Computed values

- HfTi2Pd4Sb4 (space group I-42m), holes: r²SCAN with spin–orbit coupling (remark: The undoped crystal's own electrons and holes change the coefficient by 10 μV/K or more up to 10¹⁸ per cm³ at 600 K and up to 10¹⁹ at 900 K, and the second set's often at heavier doping and lower temperature too. Those values hang on the gap, and on giving electrons and holes the same relaxation time) Seebeck coefficient S at T = 300 K and doping concentration 1e+18 cm⁻³ 604 μV K⁻¹, Seebeck coefficient S at T = 300 K and doping concentration 1e+19 cm⁻³ 408 μV K⁻¹, Seebeck coefficient S at T = 300 K and doping concentration 1e+20 cm⁻³ 230 μV K⁻¹, Seebeck coefficient S at T = 300 K and doping concentration 1e+21 cm⁻³ 98 μV K⁻¹
- tetragonal ordered Mg$_{0.25}$Hg$_{0.75}$Te (space group I-42m): r²SCAN+rVV10 mean on-site interatomic force constant (IFC) for Mg 79 N/m, mean on-site interatomic force constant (IFC) for Hg 62 N/m, mean on-site interatomic force constant (IFC) for Te 101 N/m
- tetragonal Bi2 Gd1 I1 O4 (space group P4/mmm), 300 K: DFT (r2SCAN) median heat-carrier speed in the most thermally conductive direction 1.7 km s⁻¹, median lifetime of heat-carrying phonons along the direction of highest thermal conductivity 12 ps
- rhombohedral Cl1 Cu1 O2 Sr2 (space group R-3m): DFT (r2SCAN) formation enthalpy -2.38 eV atom⁻¹
- hexagonal Mo3 Se6 Te2 W1 (space group P-6m2): r²SCAN+rVV10 mean on-site interatomic force constant (IFC) for W 348 N/m, mean on-site interatomic force constant (IFC) for Mo 320 N/m, mean on-site interatomic force constant (IFC) for Te 182 N/m, mean on-site interatomic force constant (IFC) for Se 186 N/m
- alpha-NaFeO2-type SrHfN$_{2}$, positive charge carriers (holes): HSE06 with spin–orbit coupling maximum power factor per unit relaxation time (PF/τ) for Seebeck magnitudes ≥ 100 μV/K at 300 K 4.5 ×10¹⁰ W/(m K² s), maximum power factor per unit relaxation time (PF/τ) for Seebeck magnitudes ≥ 100 μV/K at 600 K 21 ×10¹⁰ W/(m K² s)
- OsOCl2 (space group Immm): r²SCAN+rVV10 total magnetic moment per atom 0.00 μB/atom
- orthorhombic As1 Ca1 Mg1 P1 Sr1 (space group Cmc2$_{1}$), 600 K: r²SCAN+rVV10 cubic anharmonic force as a percentage of the harmonic force at classical thermal displacements 25, four-phonon scattering as a percentage of all scattering of heat-carrying phonons 8, percentage of κ$_{lat}$ carried by phonon coherences 11
- rhombohedral As4 Ga4 S1 Zn1 (space group R3m), electron transport: r²SCAN with spin–orbit coupling Seebeck coefficient S at T = 900 K and doping concentration 1e+18 cm⁻³ -389 μV K⁻¹, Seebeck coefficient S at T = 900 K and doping concentration 1e+19 cm⁻³ -232 μV K⁻¹, Seebeck coefficient S at T = 900 K and doping concentration 1e+20 cm⁻³ -159 μV K⁻¹
- alpha-beryllium chloride (space group Ibam), 600 K: r²SCAN+rVV10 cubic anharmonic force as a percentage of the harmonic force at classical thermal displacements 26, four-phonon scattering as a percentage of all scattering of heat-carrying phonons 41, percentage of κ$_{lat}$ carried by phonon coherences 12
- LaCuW2O8 (space group P-1): r²SCAN with spin–orbit coupling (remark: The undoped crystal's own electrons and holes change the coefficient by 10 μV/K or more up to 10¹⁸ per cm³ at 900 K, and the second set's often at heavier doping and lower temperature too. Those values hang on the gap, and on giving electrons and holes the same relaxation time. r2SCAN usually makes a gap too narrow. HSE06 gives these bands a gap of 2.64 eV) intrinsic S at 900 K -59 μV K⁻¹
- tetragonal Cu1 K1 Na2 O2 (space group I4mm): DFT (r2SCAN) band center of the strongest IR absorption 627 cm⁻¹, intensity of the strongest infrared line 610 km/mol, total IR intensity 1429 km/mol, highest longitudinal-optic (LO) polar mode frequency 712 cm⁻¹
- HT-clinoenstatite magnesium metasilicate: DFT (r2SCAN) binding energy E$_{b}$ of the Frohlich hole polaron 506 meV, electron Fröhlich polaron binding energy 162 meV
- tetragonal Bi2 Cl1 O4 Yb1 (space group P4/mmm), 600 K: DFT (r2SCAN) phonon frequency below which 50% of the heat is carried for a grain size of 100 nm 72 cm⁻¹, phonon frequency below which 90% of the heat is carried for a grain size of 100 nm 345 cm⁻¹
- BaMg2Sb2 (space group P-3m1): r²SCAN and r²SCAN+rVV10 ε$_{∞}$ 8.78, lattice contribution to the static dielectric constant 5.50, index of refraction (n) 2.96, birefringence Δn 0.020, normal-incidence reflectivity from ε$_{∞}$ 0.245, electronic polarizability 27.7 Å³ per formula unit
- orthorhombic Ba1 La1 N1 O1 (space group Pca2$_{1}$), 300 K: DFT (r2SCAN) cubic anharmonic force as a percentage of the harmonic force at classical thermal displacements 18, four-phonon scattering as a percentage of all scattering of heat-carrying phonons 8, percentage of κ$_{lat}$ carried by phonon coherences 5
- CaMnOSe (space group Cmc21), at 300 K: DFT (r2SCAN) lattice thermal conductivity along the a axis within a single 100 nm grain 3.1 W/(m·K), b-axis κ$_{ph}$ within one 100 nm crystallite 1.9 W/(m·K), c-axis lattice thermal conductivity of a single 100 nm grain 2.6 W/(m·K)
- tetragonal Al1 In1 Mg1 Te4 (space group I-4), 300 K: r²SCAN+rVV10 heat-carrier mean free path (median) 73 nm, median group velocity v$_{g}$ of the heat carriers 1.6 km s⁻¹, median lifetime of heat-carrying phonons 41 ps
- inverse spinel cobalt gallate (space group Imma): r²SCAN+U mean on-site interatomic force constant (IFC) for Co 228 N/m, mean on-site interatomic force constant (IFC) for Ga 291 N/m, mean on-site interatomic force constant (IFC) for O 228 N/m
- trigonal barium metavanadate (space group P-31m), positive charge carriers (holes): HSE06 with spin–orbit coupling maximum power factor per unit relaxation time (PF/τ) for Seebeck magnitudes ≥ 100 μV/K at 300 K 4.1 ×10¹⁰ W/(m K² s)
- tetragonal Ba2 Br1 In1 O3 (space group P4/nmm): DFT (r2SCAN) formation enthalpy -2.49 eV atom⁻¹
- tetragonal Ge1 Hf1 Te1 (space group P4/nmm): r²SCAN with spin–orbit coupling (remark: The undoped crystal's own electrons and holes change the coefficient by 10 μV/K or more up to 10²¹ per cm³ at 300 K, up to 10²¹ at 600 K and up to 10²¹ at 900 K, and the second set's often at heavier doping and lower temperature too. Those values, of which some even have their sign reversed, hang on the overlap, and on giving electrons and holes the same relaxation time. r2SCAN can close a real gap. HSE06 gives these bands no gap) intrinsic carrier concentration at 300 K 8.3e+20 cm⁻³, intrinsic carrier concentration at 600 K 8.6e+20 cm⁻³, intrinsic carrier concentration at 900 K 9.1e+20 cm⁻³
- cubic Ce1 Rh3 (space group Pm-3m): DFT (r2SCAN) intraband plasma frequency Ω$_{p}$ 5.5 eV, RMS Fermi speed 0.49 ×10⁶ m/s, total DOS at the Fermi level (both spins) 0.78 per eV per atom, electron–phonon mass-enhancement parameter λ 0.32, λ$_{tr}$ 0.35, phonon energy ħω where cumulative λ$_{tr}$(ω) reaches λ$_{tr}$/2 15 meV
- hexagonal La(OH)3 (space group P63/m): DFT (r2SCAN) one-dimensional rms displacement of La atoms at 298 K 0.087 angstrom, one-dimensional rms displacement of O atoms at 298 K 0.114 angstrom, one-dimensional rms displacement of H atoms at 298 K 0.214 angstrom